First-principles data

formula	case	functional	remark	result
Si(100)-(2×1), with one H on each dimer atom	etch step (*Si)2Si(OH)2 + HF(g) → (*Si)SiF(OH)2 + *SiH (HF breaking the Si-Si back bond; once the site has reacted with 1 H2O), 1.18 nm² cell	rev-vdW-DF2//r2SCAN+rVV10	not checked against measurements	adsorption energy before reaction (negative if bound) -0.40 eV; reaction energy (from the separated reactants to the product) -1.14 eV
alpha-cristobalite SiO2 (101) surface, single silanol coverage 4.9 /nm²	reaction Zr-O-H* + HfCl4 → Zr-O-HfCl3* + HCl (next cycle's ligand exchange; following O-H* + ZrCl4 → O-ZrCl3* + HCl and then O-ZrCl3* + H2O → O-ZrCl2(OH)* + HCl and then O-ZrCl2(OH)* + H2O → O-ZrCl(OH)2* + HCl and then O-ZrCl(OH)2* + H2O → O-Zr(OH)3* + HCl; the grafted Zr is bonded to one O and one OH of the surface), 1.63 nm² cell	HSE06-D3(BJ)//r2SCAN+rVV10	not checked against measurements	adsorption energy before reaction (negative if bound) -2.09 eV; reaction energy (from the separated reactants to the separated products) -0.73 eV; reaction energy (from the separated reactants to the separated products, at the best site found) -0.79 eV; reaction energy (from the separated reactants to the adsorbed products, before desorption) -0.84 eV; desorption energy of the gaseous product 0.12 eV
β-Si3N4(0001) with 6.0 OH and 6.0 NH per nm²	etch step (*N)SiF3 + HCl(g) → *NH + SiClF3(g) (HCl breaking the last Si-N back bond; once the site has reacted with 2 HF), 1.50 nm² cell	rev-vdW-DF2//r2SCAN+rVV10	not checked against measurements; the reference surface relaxed to a lower form; the surface is metastable, as it has a lower form	adsorption energy before reaction (negative if bound) -0.42 eV; reaction energy (from the separated reactants to the separated products) -0.24 eV; reaction energy (from the separated reactants to the adsorbed products, before desorption) -0.50 eV; desorption energy of the gaseous product 0.26 eV
clean strained Ge(001)-(2×1), ε∥ = +1.5%	reaction GeH4(g) → GeH3* + H* (dissociative adsorption) at the two atoms of one dimer (bare Ge and bare Ge), 2.64 nm² cell	RPBE//r2SCAN+rVV10	not checked against measurements	adsorption energy before reaction (negative if bound) 0.17 eV; reaction energy (from the separated reactants to the product) -0.97 eV
fluorinated α-Al2O3 (0001) surface with an F coverage of 10.2 nm⁻²	ligand transfer F* + Al(CH3)3 → CH3* + AlF(CH3)2, which hands CH3 to a top Al atom (originally bonded to 2 O and 2 F), 1.37 nm² cell	RPBE//r2SCAN+rVV10	not checked against measurements; the starting site has a lower form	adsorption energy before reaction (negative if bound) -0.40 eV; reaction energy (from the separated reactants to the separated products) -0.39 eV; reaction energy (from the separated reactants to the adsorbed products, before desorption) -0.44 eV; desorption energy of the gaseous product 0.05 eV
Si(001)-2×1 with Cl termination	reaction BH3(g) + Cl* → BH2* + HCl(g) (exchange with a surface group; the two bonds swap partners) at a surface Ge atom next to Si, 2.36 nm² cell	r2SCAN+rVV10	not checked against measurements	adsorption energy before reaction (negative if bound) -0.32 eV; reaction energy (from the separated reactants to the separated products) 0.38 eV; reaction energy (from the separated reactants to the adsorbed products, before desorption) -0.07 eV; desorption energy of the gaseous product 0.45 eV
m-ZrO2(-111) surface hydroxylated with 4.5 bridge-bonded OH per nm²	reaction O-H* + GaMe3 → O-GaMe2* + CH4 (first ligand exchange), 1.33 nm² cell	RPBE//r2SCAN+rVV10	not checked against measurements	adsorption energy before reaction (negative if bound) -0.03 eV; reaction energy (from the separated reactants to the separated products) -0.09 eV; reaction energy (from the separated reactants to the separated products, at the best site found) -1.02 eV; reaction energy (from the separated reactants to the adsorbed products, before desorption) 0.05 eV; desorption energy of the gaseous product -0.15 eV